Computed values

r²SCAN on HSE06 geometries run on beta-Ga2O3 (space group C2/m), C on O's site next to Cl on O's site, charge 0, spin 1/2, on the O site with 3 Ga at a mean 1.91 Å and the O site with 4 Ga at a mean 2.01 Å, about Cs symmetry, nucleus: O with 4 Ga at 1.86 to 2.14 Å, 2.79 Å from the atom with the most spin, mean of 2 alike (remark: this charge is never the stable one) finished: ¹⁷O quadrupole coupling constant = -2.85 MHz, Voronoi spin population of the atom = 0.032 electrons
r²SCAN+rVV10 with PBEsol's Born charges and ε∞ run on perovskite-phase BaZrO3 with 1 lanthanum and 1 sodium co-substituted for barium in every 8 formula units, lowest-energy arrangement found, stress-free, space group P-4m2, pseudocubic axes with a ≤ b ≤ c, single domain at 0 K, clamped strain (remark: not checked against measurements) finished: dielectric constant along c between fields of ±1 MV/cm = 62.2, induced polarization ΔPc (E ∥ c, 1 MV/cm) = 5.42 μC/cm², energy-storage density W at E = 1 MV/cm (E ∥ c) = 2.73 J/cm³
DD-PBE0 on HSE06 geometries run on alpha-quartz SiO2 (space group P3221, trigonal), Li–Mg defect pair (Li_i–Mg_Si), charge 0, spin 1/2, about C1 symmetry, nucleus: O with 1 Si at 1.67 Å and 1 Mg at 1.99 Å, with the most spin finished: a_iso(¹⁷O) = -54.8 MHz, anisotropic ¹⁷O hyperfine coupling constant b (A∥ = a + 2b) = -137 MHz, ¹⁷O quadrupole coupling constant = -15.9 MHz, Voronoi spin population of the atom = 0.933 electrons
r²SCAN with HSE06 band edges run on TiZrPb2O6 (space group R3m, rhombohedral), Cr dopant on a Pb site, 3a site, 9-fold coordinated by O, average neighbour distance 2.77 Å, with elemental reservoirs (remark: a lower state may be missing; not checked against measurements) finished: formation energy with the Fermi level at midgap = -0.46 eV, q minimizing the formation energy E_f(q) at EF = Eg/2 above the VBM = 1 e